r2SCAN+rVV10 predicts that CH₃KN₂O in Pbca has an electron effective mass mn* (density of states) of 0.73 m_e, an effective density of states for electrons at T = 300 K of 1.6e+19 cm⁻³, an energy separation between the two lowest conduction bands of 0.40 eV, an effective mass (holes) of 8.1 m_e, a hole DOS effective mass of 14 m_e and a valence-band effective DOS at 300 K of 1.3e+21 cm⁻³.
DFT (r2SCAN) predicts that Sc₃IrGa₂Al₃ in P6̄2m has a Ga 4p PDOS per atom integrated over occupied states of 2.7, an occupied Ga 4p band centre relative to EF of -2.32 eV, an Al 3p PDOS per atom integrated over occupied states of 2.3 and an occupied Al 3p band centre relative to EF of -3.36 eV.
r2SCAN shifted to the HSE06 gap + SOC gives YPaGe₂O₈ in I4̄m2 a n⊥c (λ = 589 nm) of 1.93 and a refractive index n in the crystallographic c direction at λ = 589 nm of 2.01.
r2SCAN+rVV10 predicts that Ba₂Pd₄Bi₃Sb in P4̄m2 has a Bi 6p PDOS per atom integrated over occupied states of 3.7, an occupied Bi 6p band centre relative to EF of -2.89 eV, a Sb 5s PDOS per atom integrated over occupied states of 1.7, an occupied Sb 5s band centre relative to EF of -9.42 eV, a Sb 5p PDOS per atom integrated over occupied states of 3.7 and an occupied Sb 5p band centre relative to EF of -3.06 eV.
hybrid DFT (HSE06) gives SnN₂F₄ in P1̄ a theoretical band gap of 6.02 eV.
DFT (r2SCAN) gives Cr2Mn4Zn3N3 in C2/c a V/N of 11.9 A^3/atom.
DFT (r2SCAN) predicts that Zr2Bi in Cmcm has an imaginary part of the interband dielectric function at 3 eV of 18 and an imaginary part of the interband dielectric function at 5 eV of 11.
r2SCAN+rVV10 shifted to the HSE06 gap gives C₂H₈AuBrN₄S₂ in C2/c a refractive index at 589 nm in a direction 31° from the a axis of 1.81, a refractive index nb at 589 nm of 2.08 and a principal refractive index at 589 nm (axis inclined 39° to c) of 2.13.
r2SCAN+rVV10 predicts that RbSe3S in P-1 has a hole effective mass along a direction 15° from [011] of 0.63 m_e, a hole effective mass at 14° from the normal to the bc plane of 1.3 m_e and a mh* (23° from b) of 3.0 m_e.
hybrid DFT (HSE06) predicts that Ra₃Mg₂Sb₄ in C2/m has a theoretical band gap of 0.00 eV.
DFT (r2SCAN) predicts that CoInZrSe3 in Cmcm has a largest on-site spin moment (sphere-integrated) of 1.81 Bohr magnetons.
r2SCAN+rVV10 shifted to the HSE06 gap gives Cs3Lu2Cl9 in R-3c an E_onset (direct absorption, α = 1/μm) of 6.65 eV, a theoretical absorption onset energy minus bandgap of 0.14 eV, an E_onset (direct absorption, α = 10/μm) of 6.74 eV, an optical absorption coefficient for vertical transitions at a wavelength of 589 nm of 0.00 per μm and an ideal solar cell efficiency η (thickness L = 0.5 μm, direct absorption) of 0.0 %.
DFT (r2SCAN) predicts that Ti4NbNi5Sn5 in R3m (remark: metallic, and in good metals electrons carry most of the heat) has a B/G of 1.85, a P-wave velocity VP of 5.68 km s⁻¹, a transverse sound velocity of 3.18 km s⁻¹, a Debye sound velocity vD of 3.54 km s⁻¹, a Debye temperature (ΘD) of 408 K and a minimum phonon thermal conductivity of 1.0 W m⁻¹ K⁻¹.
r2SCAN+U+rVV10 gives C₁₄H₂₆CoO₂₀S₂ in P1̄ a ⟨V_Bader⟩(Co) of 9.3 Å3, a ⟨V_Bader⟩(H) of 2.7 Å3, a ⟨V_Bader⟩(C) of 9.1 Å3, a ⟨V_Bader⟩(O) of 17.4 Å3 and a ⟨V_Bader⟩(S) of 5.3 Å3.
r2SCAN+rVV10 predicts that Rb₂CdPuS₄ in P2/m has a local magnetic moment on Pu of 4.05 Bohr magnetons.
DFT (r2SCAN) predicts that Sr₂Rh₃Ga in R3̄m has a shear modulus G of 41.6 GPa, an elastic modulus of 110 GPa, a Poisson's ratio of 0.32, a mass density of 8.01 g/cm^3, an inverse volume compressibility of 103 GPa and a universal elastic anisotropy (AU) of 0.32.
r2SCAN+rVV10 predicts that Cs₂Ti₂S₉ in R3 has a shortest S–S distance of 2.06 Å, a NN Ti–S separation of 2.36 Å and a NN Cs–S separation of 3.32 Å.
DFT (r2SCAN) predicts that ordered In₀.₅Ga₁.₅Sn in Cmmm has an EFG tensor eigenvalue Vzz for In of -1.43 ×10²¹ V/m², a ηQ(In) of 0.07, an In quadrupolar coupling constant CQ (absolute value) of 26.7 MHz, a highest zero-field quadrupole resonance frequency of the In nuclei of 4.45 MHz, an EFG tensor eigenvalue Vzz for Sn of -3.32 ×10²¹ V/m² and a ηQ(Sn) of 0.09.
DFT (r2SCAN) gives Ba₃Mg₂Ag₂Au₄ in P3̄m1 a CIE L* of 83, an a* value of 1, a colour coordinate b* of -1 and a CIELAB chroma C* of 2.
DFT (r2SCAN) predicts that CsCmO₃ in Pm3̄m has a Cs 5p PDOS per atom integrated over occupied states of 5.9, an occupied Cs 5p band centre relative to EF of -6.06 eV, a Cm 6d electron count per atom (filled states) of 1.5, a centroid of the occupied Cm 6d PDOS (EF = 0) of -2.81 eV, a Cm 5f electron count per atom (filled states) of 6.8 and a centroid of the occupied Cm 5f PDOS (EF = 0) of -2.04 eV.
r2SCAN+rVV10 predicts that Cs₂TcIBr₅ in I4mm has a me* of 3.40 m_e.
DFT (r2SCAN) gives Mg₅NiAg in P4/mmm a Fermi-level density of states of 0.42 per eV per atom.
DFT (r2SCAN) gives ordered Ta₀.₆Nb₀.₄ in I4/mmm an average Bader charge of Ta of -0.07 e and an average Bader charge of Nb of 0.10 e.
DFT (r2SCAN) gives TiW in P4/nmm a bare intraband plasma frequency ħω_p of 5.21 eV, a lowest bare plasma energy over all polarisations of 4.28 eV, a lowest plasmon energy of 14.80 eV, an absorptance averaged over the solar spectrum in the opaque limit of 41 %, a visible light transmittance of a 10 nm film of 19 % and a hyperbolic window width of 0.00 eV.